Simulation summary

Crystal, Symmetry, Case, Method, Remark, Result
GaY3Zn2, "P4/mmm, No. 123", "neutral missing zinc atom (V_{Zn}), periodic cell with 24 atoms", OFR2, -, electronic DOS in a window of about ±0.4 eV centered on the Fermi energy 0.807 states/eV per atom
MoNbW6, "P4/mmm, No. 123", -, vdW-DF-cx, -, electronic DOS in a window of about ±0.4 eV centered on the Fermi energy 0.437 states/eV per atom
CaN6Zr5, "C2/m, No. 12", -, DFT-r2SCAN, -, a-axis lattice constant 5.657 Å; lattice parameter b 9.788 Å; lattice parameter c 5.661 Å; crystallographic density D_x 6.522 g/cm³; mean nearest-neighbor separation 2.273 Å; interaxial angle β in the conventional cell 109.5 deg
CuF3, Im-3, "neutral Cu interstitial, 32-atom cell, F-rich", DFT-r2SCAN, doubtful, E_f 3.03 eV